Simulation summary

Q: What does GGA-PBEsol give for K3RbCdAs2 [R3m, #160] (remark: doubtful)?
A: The static k value is 8.9.

Task: estimate the GGA-PBEsol result for Ga3VO7 [R3m] (+2% biaxial strain in the (11-20) plane, other dimensions held).
Answer: static k value 10.9

Task: estimate the r²SCAN result for CsLiSnBr4Cl2 [C2].
Answer: static k value 6.3

Q: What does LDA give for BeZn2S3 [Imm2, #44] (under 3 GPa pressure)?
A: The static k value is 8.2.

Task: estimate the GGA-PBEsol result for YBiSbInO6 [R3] (at 2 GPa).
Answer: static k value 25.1

Task: estimate the GGA-PBEsol result for Cd2Ta2O7 [Fd-3m, #227] (remark: doubtful: two programs disagree under PBEsol).
Answer: static k value 164.1

Q: What does GGA-PBEsol give for RbLiCd3O4 [Cm, #8] (remark: doubtful)?
A: The static k value is 13.0.

Task: estimate the GGA-PBEsol result for LiNbRhTl [F-43m, #216] (remark: doubtful).
Answer: static k value 41.0

Task: estimate the GGA-PBEsol result for CsIF2 [P63/mmc, #194].
Answer: static k value 5.8

Q: What does GGA-PBEsol give for GaGeO3 [P-31m, #162]?
A: The static k value is 9.4.

Task: estimate the r²SCAN result for Li2TiF6 [P-31m] (+1.12% shear strain between [0001] and [1-100]).
Answer: static k value 10.1

Task: estimate the r2SCAN+D3(BJ)-ATM result for ordered Mg0.5Zn0.5BeSe1.5S0.5 [Cm, #8].
Answer: static k value 8.1

Q: What does r²SCAN give for MgSe [R3m]?
A: The static k value is 6.7.

Q: What does GGA-PBEsol give for Ca4AsSbO [I4mm, #107] (remark: doubtful)?
A: The static k value is 22.3.

Task: estimate the GGA-PBEsol result for orthorhombic InVO4 (+1.5% biaxial (100) strain at constant perpendicular cell length).
Answer: static k value 9.7

Task: estimate the r²SCAN result for BeMg3Te4 [Cm, #8] (-1% [010] uniaxial strain).
Answer: static k value 7.9

Task: estimate the r²SCAN result for Cd2PbO4 [C2/m, #12] (remark: doubtful).
Answer: static k value 17.2

Task: estimate the r²SCAN result for YInSe2S [Cc, #9].
Answer: static k value 19.5

Q: What does GGA-PBEsol give for ordered NaBa0.5Sr0.5P [P-4m2, #115]?
A: The static k value is 10.8.

Task: estimate the r2SCAN+D3(BJ)-ATM result for Sr2ScNbO6 [Fm-3m, #225] (in the unit cell of Sr2AlNbO6).
Answer: static k value 52.5

Q: What does GGA-PBEsol give for SrZn2F6 [C2/m, #12] (-1.2% equibiaxial strain in (001))?
A: The static k value is 8.2.

Q: What does GGA-PBEsol give for Lu2O2S [P63/mmc]?
A: The static k value is 13.3.

Q: What does GGA-PBEsol give for CaMg2SeS2 [Immm, #71]?
A: The static k value is 28.3.

Q: What does GGA-PBEsol give for LaGeTaO6 [P-31c, #163]?
A: The static k value is 24.0.